First-principles data

Calculations on Au4InGaSn2 (Imma) with r2SCAN yield a mean Bader basin volume (Au) of 25.4 Å³, a mean Bader basin volume (In) of 18.5 Å³, a mean Bader basin volume (Ga) of 14.9 Å³ and a mean Bader basin volume (Sn) of 20.6 Å³.